wurtzite GaN, technetium at the gallium position, charge +2, spin 1, about C3v symmetry, nucleus: Ga with 4 N at 1.93 to 2.03 Å, 3.26 Å from the atom with the most spin, mean of 3 alike
functional: HSE06
remark: the isotropic part lacks core polarization
⁶⁹Ga principal hyperfine coupling constant (smallest in magnitude): 16.4 MHz
⁶⁹Ga A-tensor eigenvalue of intermediate magnitude: 16.5 MHz
principal value of A(⁶⁹Ga) with the greatest magnitude: 25.4 MHz

monoclinic Ga₂O₃, iron at the gallium position complexed with hydrogen at an interstitial site, charge 0, spin 2, on the Ga site with 6 O at a mean 2.00 Å, about C1 symmetry, nucleus: Ga with 4 O at 1.81 to 1.86 Å, 3.38 Å from the atom with the most spin
functional: HSE06
remark: the isotropic part lacks core polarization
⁶⁹Ga principal hyperfine coupling constant (smallest in magnitude): 8.57 MHz
⁶⁹Ga A-tensor eigenvalue of intermediate magnitude: 9.10 MHz
principal value of A(⁶⁹Ga) with the greatest magnitude: 10.9 MHz